Calculated properties

compound; case; functional; remark; result
bare β-Si3N4(0001) surface; reaction Hf(NEtMe)4 → Hf(NEtMe)3* + NEtMe* (dissociative adsorption), 1.50 nm² cell; transition-state theory on ωB97M-V//r²SCAN+rVV10; r2SCAN+rVV10 missed its lab check on barriers; "base-10 logarithm of the rate constant (s⁻¹) at 100 °C, with the adsorbed state as the initial state -1.8; base-10 logarithm of the rate constant (s⁻¹) at 200 °C, with the adsorbed state as the initial state 1.4; base-10 logarithm of the rate constant (s⁻¹) at 300 °C, with the adsorbed state as the initial state 3.4; base-10 logarithm of the rate constant (s⁻¹) at 400 °C, with the adsorbed state as the initial state 4.8"
gas-phase ion-pair formation e⁻ + AlCl(NEt2) → Al(NEt2)⁺ + Cl⁻ + e⁻; -; r²SCAN-D4//ωB97X-D3(BJ); not checked against measurements; thermochemical onset at 0 K 7.42 eV